Simulation summary

TaGe (P63/mmc) was studied in PBEsol, where its density of states within about 0.2 eV of the Fermi level equals 0.485 states/eV per atom, its mean Fermi velocity equals 5.934 10⁵ m/s and its energy relative to the P213 structure equals 171.2 meV/atom. tetragonal Nb6MoPd (I4/mmm) ((110) biaxial strain, ε∥ = -1.5%, ε⊥ = 0) was studied in PBEsol, where its density of states within about 0.2 eV of the Fermi level equals 0.764 states/eV per atom, its energy relative to the unstrained cell equals 12.10 meV/atom and its mean in-plane stress, positive in tension equals -7.150 GPa. Within PBEsol+SOC, hexagonal iron triiodide (P63/mcm) (keeping the RuI3 lattice) (remark: doubtful) is found to have a density of states within about 0.2 eV of the Fermi level of 1.552 states/eV per atom. Within r²SCAN, Fe6AlSnC2 (Fm-3m) is found to have a density of states within about 0.2 eV of the Fermi level of 0.697 states/eV per atom, a spin polarisation near the Fermi level of -44.55 % and a largest spin moment on one atom of 2.017 μB. Within rMS-RPBEl, orthorhombic Yb2AgAuIn4 (Amm2) (remark: doubtful) is found to have a density of states within about 0.2 eV of the Fermi level of 0.321 states/eV per atom. TaMo3 (Fm-3m) was studied in LDA (VWN)+SOC, where its density of states within about 0.2 eV of the Fermi level equals 0.495 states/eV per atom and its mean Fermi velocity equals 6.764 10⁵ m/s. Within r²SCAN, Ni2Cu3Au3 (P2/m) (on the lattice of Pt2Cu3Au3) is found to have a density of states within about 0.2 eV of the Fermi level of 0.594 states/eV per atom, a spin polarisation near the Fermi level of -50.47 % and a largest spin moment on one atom of 0.867 μB. Within OFR2, orthorhombic Co3Si (Cmcm) is found to have a density of states within about 0.2 eV of the Fermi level of 0.505 states/eV per atom, a spin polarisation near the Fermi level of -8.75 % and a largest spin moment on one atom of 1.695 μB. Within PBEsol, orthorhombic IrSn4 (Ccce) ((010) biaxial strain, ε∥ = -3.6%, ε⊥ = 0) (remark: doubtful) is found to have a density of states within about 0.2 eV of the Fermi level of 0.313 states/eV per atom. tetragonal ordered Hf0.5Ti0.5Rh3 (P4/mmm) ((001) biaxial strain, ε∥ = +2.4%, ε⊥ = 0) was studied in r2SCAN+SOC, where its density of states within about 0.2 eV of the Fermi level equals 0.919 states/eV per atom. rock-salt NbC (Fm-3m) (+1.12% shear strain between [110] and [001]) was studied in HSE06 (remark: doubtful: the differences between the cells may be largely numerical noise or rounding), where its density of states within about 0.2 eV of the Fermi level equals 0.285 states/eV per atom and its mean Fermi velocity equals 10.33 10⁵ m/s. Within rVV10, cubic Fe2MnPd (Fm-3m) is found to have a density of states within about 0.2 eV of the Fermi level of 1.361 states/eV per atom, a mean Fermi velocity of 1.894 10⁵ m/s, a spin polarisation near the Fermi level of -15.57 % and a largest spin moment on one atom of 2.748 μB. LaY2RhPd2Sn3 (Amm2) was studied in mBEEF, where its density of states within about 0.2 eV of the Fermi level equals 0.492 states/eV per atom. white tin (elemental tin) was studied in mTASK, where its density of states within about 0.2 eV of the Fermi level equals 0.399 states/eV per atom and its mean Fermi velocity equals 14.66 10⁵ m/s. Within LDA, Mg4CuGa (I422) (at 8 GPa) is found to have a density of states within about 0.2 eV of the Fermi level of 0.350 states/eV per atom. C11b niobium disilicide (I4/mmm) (applied [100]–[001] shear of +2.25%) was studied in vdW-DF-cx, where its density of states within about 0.2 eV of the Fermi level equals 0.319 states/eV per atom, its mean Fermi velocity equals 6.716 10⁵ m/s, its energy relative to the unstrained cell equals 4.188 meV/atom and its shear stress equals 4.105 GPa. Within PBEsol, Zr2IrPd3Si4 (P-4m2) is found to have a density of states within about 0.2 eV of the Fermi level of 0.278 states/eV per atom. Within PBEsol, monoclinic MgAg5 (C2/m) is found to have a density of states within about 0.2 eV of the Fermi level of 0.263 states/eV per atom. orthorhombic ordered Al0.5Ga0.5 (Cmcm) was studied in HSE06 (remark: doubtful: it relaxed to a cell whose proportions differ from the given one's by over 8%), where its density of states within about 0.2 eV of the Fermi level equals 0.461 states/eV per atom and its mean Fermi velocity equals 11.41 10⁵ m/s. Sn2HgSeTe2 (I4/mmm) (on the lattice of Pb2HgSeTe2) was studied in r²SCAN, where its density of states within about 0.2 eV of the Fermi level equals 0.136 states/eV per atom. trigonal PtSnMoS6 (P3m1) (keeping the PtSnMoSe6 lattice) was studied in LDA, where its density of states within about 0.2 eV of the Fermi level equals 0.331 states/eV per atom. rhombohedral CuSnNS (R-3m) was studied in PBEsol, where its density of states within about 0.2 eV of the Fermi level equals 0.297 states/eV per atom. Within TPSS, hexagonal Ru9Ir (P-6m2) is found to have a density of states within about 0.2 eV of the Fermi level of 0.823 states/eV per atom. Within HSE06, orthorhombic tungsten diarsenide (Cmc21) is found to have a density of states within about 0.2 eV of the Fermi level of 0.115 states/eV per atom.